Computed values

r²SCAN predicts that a neutral Se-on-Cd antisite (site 3 of 3) in Cd5S4Se (space group R-3m) (30-atom cell) has a mean outward shift of the defect site's first shell of neighbours of 0.091 Å and a largest shift of a host atom of 0.484 Å. WC predicts that the orthorhombic AuPt (100) surface (space group Cmmm, no. 65) (d_slab = 8.3 Å) (remark: doubtful) has a density of states within about 0.2 eV of the Fermi level of 0.987 states/eV per atom. rev-vdW-DF2 predicts that monoclinic GaAlIn2SSe3 (space group Pm, no. 6) has a mean electron mass of 0.15 electron masses. r²SCAN gives tetragonal Zn8Cu (space group I4/mmm, no. 139) a lattice constant a of 8.064 Å, a lattice constant c of 3.808 Å, a density of 7.865 g/cm³, a mean distance to the nearest neighbour of 2.656 Å and a shortest distance between two atoms of 2.643 Å. r²SCAN+D3(BJ) gives As substituting for S (site 1 of 4) in SnPtS4 (space group P-3m1) (1 in 24) a substitution energy of 2.18 eV. DD-PBE0 gives CsBrCl2 (space group P63/mmc) a calculated band gap of 6.28 eV. r²SCAN predicts that a neutral V-on-Ti antisite in TiV2Sb (space group P42/mmc) (32-atom cell, from the pure elements) has a defect formation energy of 0.05 eV. GGA-PBEsol predicts that In substituting for Al in Cu2Sb-type MnAlGe (space group P4/nmm) (1 in 8) has a substitution energy of 0.96 eV. LDA predicts that Zn substituting for Hg (site 2 of 4) in Cd3Hg4STe6 (space group P1) (1 in 8) (remark: doubtful: it includes the strain energy of another functional's geometry) has a substitution energy of -0.55 eV. AM05 gives aluminum on the zinc site (site 1 of 2) in monoclinic Zn2Sr2As3 (space group C2/m, no. 12) (1 in every 12 substituted) (remark: doubtful: it includes the strain energy of another functional's geometry) a substitution energy of 0.08 eV. r²SCAN gives rhombohedral Al3CrMg2S8 (space group R-3m, no. 166) a lattice constant a of 7.175 Å and a lattice constant c of 17.68 Å. rVV10 predicts that a neutral vacant bismuth site (site 4 of 4) in triclinic BiI (bismuth(I) iodide) (space group P-1, no. 2) (32-site supercell, μ_Bi at the Bi-rich limit) has a defect formation energy of 1.27 eV. r²SCAN predicts that a neutral gold-on-hafnium antisite defect in tetragonal Au2ZrHfGe4 (space group P4mm, no. 99) (calculated in a cell of 32 atoms) has a mean outward shift of the defect site's first shell of neighbours of 0.028 Å and a largest shift of a host atom of 0.135 Å. GGA-PBEsol gives the (010) surface of In5N2AsSb2 (space group Cm) (6.0 Å film) a surface energy of 0.54 J/m². GGA-PBEsol predicts that scandium on the lithium site (site 1 of 2) in hexagonal dilithium peroxide (1 in every 16 substituted) has a net spin moment of the cell of 2 μB and a largest spin moment on one atom of 0.517 μB. r²SCAN gives the monoclinic In2Ag4Au3 (100) surface (space group C2/m, no. 12) (d_slab = 8.8 Å) a mean distance to the nearest neighbour of 2.835 Å, a distance between the film's outermost nuclei of 7.503 Å and a shortest distance between two atoms of 2.805 Å.